- sidorenkite (Na3MnCPO7): DFT-r2SCAN net magnetic moment 0.38 μB/atom
- ReAg2Cl6 (R-3): r2SCAN+rVV10 net magnetic moment 0.33 μB/atom
- Cs4NaLiCo2F12 (R3m): DFT-r2SCAN net magnetic moment 0.40 μB/atom
- CoPd, thin (11-20)-oriented layer, thickness ~8 Å, Fe replacing the outermost Pd atoms: DFT-PBEsol net magnetic moment 1.50 μB/atom
- CdCl2-type NiI2 (R-3m), sheet, 4 layers: DFT (LDA) (remark: not the ground state) net magnetic moment 0.62 μB/atom
- Mn2SbPSe6 (R3): DFT-r2SCAN net magnetic moment 0.80 μB/atom
- orthorhombic MnP: DFT-PBE net magnetic moment 0.69 μB/atom; vs measured: saturation moment per atom = 0.65 μB (saturation moment per Mn atom)
- CoNi6 (C2/m), (100) surface, 5.0 Å film: DFT-PBEsol net magnetic moment 0.83 μB/atom